Computed values

Crystal	Symmetry	System	Functional	Remark	Result
ordered Zr0.5Hf0.5N	P4/mmm	(110)-oriented surface, 6.8 Å thick film	r2SCAN meta-GGA	-	E_vac − EF 2.11 eV
ordered W0.5Mo0.5O3	P4cc	-	GGA-PBEsol	-	lattice parameter a 5.197 angstrom; unit-cell parameter c 7.949 angstrom
Ga2Al2P3As	Cm	(010) surface, 3.9 Å film	HSE06@PBE	-	calculated band gap 2.81 eV
BaH2	Pnma	(100) surface, 6.6 Å film	r2SCAN meta-GGA	-	film thickness t from the outermost nuclear positions 5.590 angstrom; shortest interatomic distance 2.550 angstrom
ordered W0.75Mo0.25Se2	P-6m2	neutral V_W (site 2 of 2), simulation box of 36 atoms	PBE+D3(BJ)	doubtful	total magnetic moment per cell 0.442 Bohr magnetons; largest on-site spin moment 0.039 Bohr magnetons
BiSb3Se2Te4	Cm	neutral Bi_Se (6-fold site), simulation box of 30 atoms	LAK	doubtful: the moment doesn't fit the electron count, so bands are partly filled on this k-mesh	total magnetic moment per cell 0.778 Bohr magnetons; largest on-site spin moment 0.124 Bohr magnetons
ordered BaZr0.5Ti0.5O3	Amm2	Ga_Ti, substituted fraction x = 1/4	r2SCAN meta-GGA	-	energy of substitution 6.40 eV
ordered Cd0.5Zn0.5MoO4	P2	-	DFT-LDA	-	average electron effective mass 1.51 m_0